Calculations on H in place of one Mo atom 4.6 Å below the Mo(100) surface (H sits at the side of the vacancy, whose formation is included) with RPBE on rescaled rev-vdW-DF2 geometries (remark: the same calculation in rev-vdW-DF2 missed its lab check on pure metals) yield a substitution energy of H for Mo, H from gaseous ½ H<sub>2</sub>, Mo returned to solid Mo of 2.92 eV.